Simulation summary

diffusion of C along the (11-22)[1-100] symmetric tilt GB in hcp Ru; RPBE (remark: the same calculation in r2SCAN missed its lab check); activation energy for migration of interstitial C along [1-100] 1.74 eV; activation energy for migration of interstitial C along [11-2-3] 1.49 eV
fluorinated α-Al2O3(0001), with 15.3 bridging F per nm², band of the antisymmetric Al-F stretch of F bonded to two Al (mixed with the Al-F stretch of F bonded to two Al; the higher in wavenumber of 2 such; 2 modes per cell), cell area 1.4 nm²; rev-vdW-DF2 (remark: such values missed their lab check in r2SCAN+rVV10); intensity-weighted band center in the harmonic approximation 565 cm-1
polar orthorhombic (Pca21) ZrO2 with N on 3.12% of the anion sites and compensating vacancies on 1.56% of the O sites, clamped to the polar phase's (111) plane at -2% biaxial strain, in its own lowest orientation, Zr32O61N2 cell; r2SCAN+rVV10; average volume per cation 33.33 Å3; mean biaxial stress (tension positive) -7.6 GPa
normal Si–Si bond plus one extra H atom near the interface of SiO2 with Si0.75Ge0.25(001) pseudomorphically strained to Si, 1.5 Å from interface 1 on the Si0.75Ge0.25 side; TASK (remark: one site in one model; one charge is only metastable; the passivant doesn't stay bonded at the defect; the defect moves or rebonds away from this site; the same calculation in HSE06 missed its lab check); (+1/0) charge transition level above the VBM of Si0.75Ge0.25 -0.25 eV